* Ni adatom at a close-packed W(110) step: transition-state theory on RPBE with r2SCAN+rVV10's prefactor (remark: the same calculation in r2SCAN+rVV10 missed its lab check on barriers) step-edge diffusion hop rate per path along the lower side of the step at 25 °C 52000 s⁻¹, step-edge diffusion hop rate per path along the lower side of the step at 100 °C 2e+06 s⁻¹, step-edge diffusion hop rate per path along the lower side of the step at 250 °C 1.3e+08 s⁻¹, step-edge diffusion hop rate per path along the lower side of the step at 400 °C 1.3e+09 s⁻¹
* isolated Al adatom at an Mg-alloyed A-type step edge on Al(111) (Mg in alternate edge sites): transition-state theory on RPBE with r2SCAN+rVV10's prefactor (remark: the same calculation in r2SCAN+rVV10 missed its lab check on barriers; the adatom is metastable, as it's lower once it enters or rearranges the surface; the added element's arrangement is assumed; the prefactor is assumed, and may be tenfold off) step-edge diffusion hop rate per path along the lower side of the step at 25 °C 6.3e+07 s⁻¹, step-edge diffusion hop rate per path along the lower side of the step at 100 °C 5.7e+08 s⁻¹, step-edge diffusion hop rate per path along the lower side of the step at 250 °C 7.1e+09 s⁻¹, step-edge diffusion hop rate per path along the lower side of the step at 400 °C 2.9e+10 s⁻¹
* single platinum adatom at the B-type step edge, with its triangular microfacet, on magnesium (0001): transition-state theory on r2SCAN+rVV10 (remark: this method missed its lab check on barriers; the adatom is metastable, as it's lower once it enters or rearranges the surface) step-edge diffusion hop rate per path along the lower side of the step at 25 °C 22000 s⁻¹, step-edge diffusion hop rate per path along the lower side of the step at 100 °C 870000 s⁻¹, step-edge diffusion hop rate per path along the lower side of the step at 250 °C 5.8e+07 s⁻¹, step-edge diffusion hop rate per path along the lower side of the step at 400 °C 5.9e+08 s⁻¹
* a single Zn adatom at an A step (with a square microfacet) of Hf(0001): transition-state theory on PBEsol (remark: the same calculation in r2SCAN+rVV10 missed its lab check on barriers) step-edge diffusion hop rate per path along the lower side of the step at 25 °C 330000 s⁻¹, step-edge diffusion hop rate per path along the lower side of the step at 100 °C 8.6e+06 s⁻¹, step-edge diffusion hop rate per path along the lower side of the step at 250 °C 3.5e+08 s⁻¹, step-edge diffusion hop rate per path along the lower side of the step at 400 °C 2.7e+09 s⁻¹
* Bi adatom at a close-packed Au(100) step: transition-state theory on RPBE with r2SCAN+rVV10's prefactor (remark: the same calculation in r2SCAN+rVV10 missed its lab check on barriers) step-edge diffusion hop rate per path along the lower side of the step at 25 °C 4.1e+06 s⁻¹, step-edge diffusion hop rate per path along the lower side of the step at 100 °C 5.7e+07 s⁻¹, step-edge diffusion hop rate per path along the lower side of the step at 250 °C 1.1e+09 s⁻¹, step-edge diffusion hop rate per path along the lower side of the step at 400 °C 5.9e+09 s⁻¹
* single magnesium adatom at the B-type step edge, with its triangular microfacet, on iridium (111): transition-state theory on r2SCAN+rVV10 (remark: this method missed its lab check on barriers; the program warned about an electronic state) step-edge diffusion hop rate per path along the lower side of the step at 25 °C 5.9e+07 s⁻¹, step-edge diffusion hop rate per path along the lower side of the step at 100 °C 5e+08 s⁻¹, step-edge diffusion hop rate per path along the lower side of the step at 250 °C 5.8e+09 s⁻¹, step-edge diffusion hop rate per path along the lower side of the step at 400 °C 2.2e+10 s⁻¹
* a single Zr adatom at an A step (with a square microfacet) of Pd(111): transition-state theory on PBEsol (remark: the same calculation in r2SCAN+rVV10 missed its lab check on barriers; the adatom is metastable, as it's lower once it enters or rearranges the surface) step-edge diffusion hop rate per path along the lower side of the step at 25 °C 570 s⁻¹, step-edge diffusion hop rate per path along the lower side of the step at 100 °C 53000 s⁻¹, step-edge diffusion hop rate per path along the lower side of the step at 250 °C 9.3e+06 s⁻¹, step-edge diffusion hop rate per path along the lower side of the step at 400 °C 1.6e+08 s⁻¹
* Hf adatom at a close-packed V(110) step: transition-state theory on RPBE with PBEsol's prefactor (remark: the same calculation in r2SCAN+rVV10 missed its lab check on barriers) step-edge diffusion hop rate per path along the lower side of the step at 25 °C 1.2e+08 s⁻¹, step-edge diffusion hop rate per path along the lower side of the step at 100 °C 8e+08 s⁻¹, step-edge diffusion hop rate per path along the lower side of the step at 250 °C 7.2e+09 s⁻¹, step-edge diffusion hop rate per path along the lower side of the step at 400 °C 2.4e+10 s⁻¹
* Pd adatom at a close-packed Cu(100) step: transition-state theory on PBEsol with r2SCAN+rVV10's prefactor (remark: the same calculation in r2SCAN+rVV10 missed its lab check on barriers) step-edge diffusion hop rate per path along the lower side of the step at 25 °C 620000 s⁻¹, step-edge diffusion hop rate per path along the lower side of the step at 100 °C 1.4e+07 s⁻¹, step-edge diffusion hop rate per path along the lower side of the step at 250 °C 4.6e+08 s⁻¹, step-edge diffusion hop rate per path along the lower side of the step at 400 °C 3.3e+09 s⁻¹
* Bi adatom at a close-packed Mo(110) step: transition-state theory on PBEsol with r2SCAN+rVV10's prefactor (remark: the same calculation in r2SCAN+rVV10 missed its lab check on barriers) step-edge diffusion hop rate per path along the lower side of the step at 25 °C 150000 s⁻¹, step-edge diffusion hop rate per path along the lower side of the step at 100 °C 3.7e+06 s⁻¹, step-edge diffusion hop rate per path along the lower side of the step at 250 °C 1.4e+08 s⁻¹, step-edge diffusion hop rate per path along the lower side of the step at 400 °C 1.1e+09 s⁻¹
* single Zn adatom at a square-microfacet (A-type) step on the Ru(0001) surface: transition-state theory on PBEsol (remark: the same calculation in r2SCAN+rVV10 missed its lab check on barriers) step-edge diffusion hop rate per path along the lower side of the step at 25 °C 30000 s⁻¹, step-edge diffusion hop rate per path along the lower side of the step at 100 °C 1.3e+06 s⁻¹, step-edge diffusion hop rate per path along the lower side of the step at 250 °C 9.6e+07 s⁻¹, step-edge diffusion hop rate per path along the lower side of the step at 400 °C 1.1e+09 s⁻¹
* single cobalt adatom at the B-type step edge, with its triangular microfacet, on zirconium (0001): transition-state theory on r2SCAN+rVV10 with PBEsol's prefactor (remark: this method missed its lab check on barriers; functionals disagree on its spin; the slab's magnetism may be an artefact) step-edge diffusion hop rate per path along the lower side of the step at 25 °C 1.4e+10 s⁻¹, step-edge diffusion hop rate per path along the lower side of the step at 100 °C 3.9e+10 s⁻¹
* Ta adatom at a close-packed Pt(100) step: transition-state theory on PBEsol with r2SCAN+rVV10's prefactor (remark: the same calculation in r2SCAN+rVV10 missed its lab check on barriers; the adatom is metastable, as it's lower once it enters or rearranges the surface) step-edge diffusion hop rate per path along the lower side of the step at 25 °C 9.3e-07 s⁻¹, step-edge diffusion hop rate per path along the lower side of the step at 100 °C 0.0051 s⁻¹, step-edge diffusion hop rate per path along the lower side of the step at 250 °C 92 s⁻¹, step-edge diffusion hop rate per path along the lower side of the step at 400 °C 21000 s⁻¹
* a single Ta adatom at an A step (with a square microfacet) of Ni(111): transition-state theory on RPBE (remark: the same calculation in r2SCAN+rVV10 missed its lab check on barriers; the adatom is metastable, as it's lower once it enters or rearranges the surface) step-edge diffusion hop rate per path along the lower side of the step at 25 °C 130000 s⁻¹, step-edge diffusion hop rate per path along the lower side of the step at 100 °C 3.7e+06 s⁻¹, step-edge diffusion hop rate per path along the lower side of the step at 250 °C 1.7e+08 s⁻¹, step-edge diffusion hop rate per path along the lower side of the step at 400 °C 1.5e+09 s⁻¹
* single Cr adatom at a square-microfacet (A-type) step on the Ag(111) surface: transition-state theory on RPBE with r2SCAN+rVV10's prefactor (remark: the same calculation in r2SCAN+rVV10 missed its lab check on barriers) step-edge diffusion hop rate per path along the lower side of the step at 25 °C 1.8e+08 s⁻¹, step-edge diffusion hop rate per path along the lower side of the step at 100 °C 1.3e+09 s⁻¹, step-edge diffusion hop rate per path along the lower side of the step at 250 °C 1.2e+10 s⁻¹, step-edge diffusion hop rate per path along the lower side of the step at 400 °C 4.3e+10 s⁻¹
* Pt adatom at a close-packed Nb(110) step: transition-state theory on RPBE with PBEsol's prefactor (remark: the same calculation in r2SCAN+rVV10 missed its lab check on barriers; the slab's magnetism may be an artefact) step-edge diffusion hop rate per path along the lower side of the step at 25 °C 5200 s⁻¹, step-edge diffusion hop rate per path along the lower side of the step at 100 °C 270000 s⁻¹, step-edge diffusion hop rate per path along the lower side of the step at 250 °C 2.4e+07 s⁻¹, step-edge diffusion hop rate per path along the lower side of the step at 400 °C 2.8e+08 s⁻¹
* single Ti adatom at a square-microfacet (A-type) step on the Co(0001) surface: transition-state theory on r2SCAN+rVV10 with RPBE's prefactor (remark: this method missed its lab check on barriers) step-edge diffusion hop rate per path along the lower side of the step at 25 °C 3e+10 s⁻¹, step-edge diffusion hop rate per path along the lower side of the step at 100 °C 7.1e+10 s⁻¹
* single gold adatom at the B-type step edge, with its triangular microfacet, on titanium (0001): transition-state theory on RPBE with PBEsol's prefactor (remark: the same calculation in r2SCAN+rVV10 missed its lab check on barriers) step-edge diffusion hop rate per path along the lower side of the step at 25 °C 2.3e+08 s⁻¹, step-edge diffusion hop rate per path along the lower side of the step at 100 °C 1.2e+09 s⁻¹, step-edge diffusion hop rate per path along the lower side of the step at 250 °C 8.4e+09 s⁻¹, step-edge diffusion hop rate per path along the lower side of the step at 400 °C 2.5e+10 s⁻¹